Simulation summary

Ir in Fm-3m, Ti_Ir, 108-site supercell | r²SCAN | magnetic moment of Ti 0.00 μB
wurtzite GaN alloyed with Lu at 16.7% of the cation sites, (0001) film at -2% biaxial strain, one quasi-random Ga40Lu8N48 cell, single domain | r2SCAN+rVV10 | clamped-ion piezoelectric constant e33 -0.95 C/m² | internal-strain part of the piezoelectric constant e33 1.75 C/m² | clamped-ion elastic constant C33 428 GPa
reaction Mo((CH3)3CN)2(N(CH3)2)* → Mo((CH3)3CN)(N(CH3)2)* + (CH3)3CN* on Si-terminated Mo3Si(110) | rev-vdW-DF2 | Mo-N distance in the transition state (breaking bond) 2.81 Å | magnitude of the transition state's imaginary frequency (rigid slab) 92 cm-1 | net Bader charge on the adsorbate in the transition state -1.27 e | zero-point correction to the forward barrier -0.01 eV
indium zinc oxide (amorphous, 5 In per 1 Zn), In atom (bonded to 4 O; 3.72 Å from the defect) at an O vacancy (charge 0; the missing O was bonded to 3 In; nearest metals In at 1.9 Å, In at 2.5 Å, In at 2.5 Å, In at 3.1 Å and In at 3.3 Å) | LAK on r2SCAN geometries (remark: such values missed their lab check, which had only other elements; a learned potential made the glass; it may ionize in a larger cell) | quadrupole coupling C_Q of ¹¹⁵In -146 MHz
a bilayer of α-In2Se3-type In2S3 (fourfold side up) on α-In2Se3-type In2S3 (fourfold side down) in AbBcA BcAaB stacking, sites lettered from the bottom, anions in capitals | LDA (remark: not checked against measurements) | interlayer spacing between the facing atomic planes 2.691 Å | interlayer shear mode of rigid layers 18.1 cm-1 | interlayer breathing mode of rigid layers 25.7 cm-1
loss of O⁻ from HONO on gas-phase electron attachment to leave neutral N(OH), parent molecule: nitrous acid | PBE0-D3(BJ)//ωB97X-D3(BJ) (remark: not checked against measurements) | thermochemical threshold energy at 0 K 3.97 eV
Zr-doped Cu Σ5 (310)[001] symmetric tilt grain boundary (fcc), substituting for Cu 1.1 Å from the boundary plane, one solute atom per 0.81 nm² | r²SCAN (remark: this method missed its lab check) | segregation energy from a substitutional site in bulk Cu (negative if bound) -0.26 eV
reaction Mo(cyclo[CCHCHCHCH])(Cp)* → Mo(Cp)* + cyclo[CCHCHCHCH]* on Mo(321) | RPBE//rev-vdW-DF2 | activation barrier from the adsorbed reactant 0.26 eV
4-atom Cu cluster on the clean buckled-dimer Ge(100)-p(2×2) surface, lowest form found, unreacted with the surface | rev-vdW-DF2 (remark: the same calculation in r2SCAN+rVV10 missed its lab check; an atom lies within the surface; may include a change of the surface itself; includes the cost of raising sunken adatoms to the surface; a cluster reacted with the surface in this method) | binding energy per atom against isolated adatoms (positive if bound) 0.35 eV | energy to detach one atom as an isolated adatom 0.16 eV
gaseous HfCl2(NMe2), name: dichloro(dimethylamido)hafnium | ωB97M-V//ωB97X-D3(BJ) | change in the cation's energy on relaxing from the neutral's geometry -0.19 eV | change in the anion's energy on relaxing from the neutral's geometry -0.06 eV
a-SiO2 slab with 4.1 surface OH per nm², reaction [C2H3O2]* + Ru(tmm)(CO)3 → [C2H3O2]Ru(tmm)(CO)2* + CO (Ru(tmm)(CO)3 = tricarbonyl(trimethylenemethane)ruthenium) at a full inhibitor layer of acetic acid (bound by AcOH + OH* → C2H3O2* + H2O; 3.4 per nm²), less one molecule per cell,, 1.45 nm² cell, gas at 10 Pa | transition-state theory on r2SCAN+rVV10 (remark: not checked against measurements; an unconfirmed saddle; one patch of a glass that a learned potential made; the slab has a lower form; with estimated vibrations) | log10 of the net rate per site in s⁻¹, ignoring competing reactions (150 °C) -17.0 | log10 of the net rate per site in s⁻¹, ignoring competing reactions (250 °C) -13.9 | log10 of the net rate per site in s⁻¹, ignoring competing reactions (350 °C) -11.9
bare Ru(0001) slab, RuO4 adsorbed on a full inhibitor layer of isopropanol (bound by iPrOH → C3H7O* + ½ H2; 3.8 per nm²), 1.57 nm² cell | rev-vdW-DF2//r2SCAN+rVV10 (remark: not checked against measurements; the inhibitors move aside, over an unknown barrier) | molecular adsorption energy (negative if bound) -4.04 eV
substrate-free film of 2 cation layers cut parallel to (001) from crystalline GeO2 of the α-PbO2 structure type (Pbcn), indexed on a 4.3 × 5.3 × 4.8 Å cell, bare | r2SCAN+rVV10 (remark: not checked against measurements; the film left that phase as it relaxed, and what it became depends on the search; the k-mesh can miss a band edge) | ionisation energy (mean of both faces) 8.64 eV | electron affinity (mean of both faces) 4.55 eV | computed band gap (counting any surface states) 4.09 eV
the aqueous oxidation of the Ge-Si bond of GeH-Si at a corner of a ten-atom cage cut from silicon and capped with H, as on a (111) face, with Si elsewhere (a cluster model of SiGe) by peracetic acid, 3 further explicit waters, etchant at 1 mol/L, an alternative to the lowest path found, one-step oxidation | PBE0-D3(BJ)/SMD//B3LYP-D4 (remark: this method missed its lab check; ωB97M-V's barriers for Ge and SiGe are far above those from measured etch rates) | Gibbs energy barrier at 25 °C (largest rise from the reactants or any minimum reached first) 101.4 kJ/mol
a free-standing (111) film of 5 cation layers cut from polar orthorhombic (Pca21) ZrO2, polar axis c, with 1 × (Cl⁻ added on the positive face and H⁺ added on the negative face) per 46 Å² cell | LDA on r2SCAN+rVV10 geometries (remark: not checked against measurements) | surface energy (mean of both faces, relative to the crystal and free HCl at 0 K) 1.04 J/m² | energy relative to the bulk monoclinic (P21/c) phase and free HCl at 0 K 337.0 meV per cation | energy of the crystal that it was cut from relative to the bulk monoclinic (P21/c) phase 40.1 meV per cation | energy change from the bare film (per pair of charges put on the faces, taking up HCl, negative if favorable) -2.824 eV
clean (100)-oriented TiN surface, reaction SiH3(nBu) → C4H11Si* + H* (by C-H scission, with the H going to the surface's N; SiH3(nBu) = butylsilane), 1.16 nm² cell | rev-vdW-DF2//r2SCAN+rVV10 (remark: not checked against measurements) | reaction energy (from the separated reactants to the adsorbed products, with the surface annealed) 0.10 eV